Simulation summary

SrAu₂AgZn₂(112̄0) surface (P3̄m1), 8.9 Å film
functional: optPBE-vdW
remark: doubtful
density of states within about 0.2 eV of the Fermi level: 0.428 states/eV per atom

YAl₆ (P4/nbm)
functional: DFT (PBEsol)
density of states within about 0.4 eV of the Fermi level: 0.295 states/eV per atom

CaPdNi₂ (R3̄m), neutral nickel vacancy, 36-atom cell, from the pure elements
functional: r2SCAN+rVV10
remark: doubtful: it includes the strain energy of another functional's geometry
defect formation energy: 1.19 eV

PtBr₂I₂ (P1̄)
functional: DD-RSH-CAM
calculated widest gap near the Fermi level: 1.893 eV
calculated gap between filled and empty levels: 1.893 eV

Mn2FeRuNi2Ga2 (P-4m2)
functional: DFT-LDA
energy of mixing from MnRuNiGa and MnFeNiGa in the F-43m structure: -0.655 meV/atom

SrHN(001) surface (Cmcm), 13.6 Å film
functional: SCAN
electron affinity: 1.19 eV

TaPt₄(001) surface (I4/m), 11.7 Å film
functional: DFT (PBEsol)
calculated band gap: 0.00 eV

MgTiNi (P4/nmm), neutral nickel antisite on the titanium site, 24-atom cell, from the pure elements
functional: PET-OMat-S (machine-learned potential)
defect formation energy: 0.59 eV

Au3Ag3In2 (P3m1)
functional: DFT (r2SCAN)
remark: doubtful: it includes the strain energy of another functional's geometry
energy of formation: 0.03 eV per atom

Mg₂Pb₂SnS₅(112̄0) surface (R3̄m), 7.9 Å film
functional: MACE-MPA-0 (machine-learned potential)
surface energy: 0.18 J/m²

Sc3InGaN5 (Imm2)
functional: r2SCAN+rVV10
calculated band gap: 1.40 eV

K₂CdSnS₄(100) surface (I4̄), 18.1 Å film
functional: HISS
ionization potential: 6.82 eV

MgYAl4 (Immm), (100) surface, 8.9 Å film
functional: DFT-LDA
work function: 4.23 eV

AgCu6 (Immm), (110) surface, 10.5 Å film
functional: DFT (PBEsol)
surface energy: 1.47 J/m²

InSnI₃(110) surface (C2/m), 4.3 Å film
functional: SOGGA
remark: doubtful: it includes the strain energy of another functional's geometry
surface energy: 0.12 J/m²

V₄MoMn₅(110) surface (P4/mmm), 6.0 Å film
functional: r2SCAN+rVV10
remark: doubtful
net moment: 0.52 μB per atom

Ti4MoCo3 (P4/mmm), (110) surface, 8.5 Å film
functional: r2SCAN+rVV10
work function: 4.34 eV

Hf₂Nb₂CN₃ (P2/m), neutral nitrogen antisite on the carbon site, 32-atom cell
functional: DFT (r2SCAN)
mean outward shift of the defect site's first shell of neighbours: 0.012 Å
largest shift of a host atom: 0.043 Å

BaLaAsSe (R3m)
functional: DFT (r2SCAN)
bulk modulus: 51 GPa

Al8As3Sb5 (Pm), neutral Al vacancy (site 4 of 6), 64-atom cell
functional: DFT (r2SCAN)
remark: doubtful: the moment doesn't fit the electron count, so bands are partly filled on this k-mesh
net spin moment of the cell: 1.252 μB
largest spin moment on one atom: 0.213 μB

Mn₃WO₆ (R3), substitutional silver on the manganese site (site 2 of 3), 1 in 12
functional: TASK
net spin moment of the cell: 16 μB
largest spin moment on one atom: 4.575 μB

TaCo₄Al₅(101) surface (P4/mmm), 8.3 Å film
functional: DFT (PBEsol)
work function: 4.15 eV

InCu₃O₂ (Pccm), neutral copper antisite on the indium site, 24-atom cell, from the pure elements
functional: DFT (r2SCAN)
defect formation energy: 0.94 eV

W₂MoGe₂Si₄(110) surface (I4mm), 4.6 Å film
functional: r2SCAN+SOC
calculated band gap: 0.00 eV